How well do first-principles methods describe LuFe4B (P6/mmm)?

Net moment. In the lab it is 0.87 μB (saturation moment per atom, CeCo4B type, 4.2 K). Calculations give 1.273 μB/atom with GGA-PBE and 1.398 μB/atom with r²SCAN.

Lattice constant c. In the lab it is 6.984 Å (CeCo4B type, 298 K) and 6.966 Å (CeCo4B type, 298 K). Calculations give 7.006 Å with GGA-PBE, 6.923 Å with GGA-PBEsol and 7.004 Å with r²SCAN.

Lattice constant a. In the lab it is 5.035 Å (CeCo4B type, 298 K), 5.007 Å (CeCo4B type, 298 K) and 4.994 Å (CeCo4B type, 298 K). Calculations give 5.005 Å with GGA-PBE, 4.91 Å with GGA-PBEsol and 5.016 Å with r²SCAN.